Compound  System  Theory  Remark  ⁷¹Ga quadrupolar coupling constant C_Q [MHz]
amorphous InGaZnO$_{4}$ with a low mass density of 5.24 g cm⁻³  Ga atom (bonded to 4 O; 3.37 Å from the defect) at interstitial H (charge -1; as H on metal; nearest metals Ga at 1.6 Å, Zn at 1.7 Å, In at 3.3 Å, Ga at 3.4 Å and In at 3.4 Å)  LAK on r2SCAN geometries  such values missed their lab check; a learned potential made the glass; usually not the lowest form at this charge  -13.1